First-principles data

Q: What does r2SCAN+rVV10 with the RPA's correction give for a neutral vacancy on the cadmium sublattice in chalcopyrite cadmium silicon arsenide?
A: The RPA-corrected cadmium vacancy formation energy is 2.33 eV.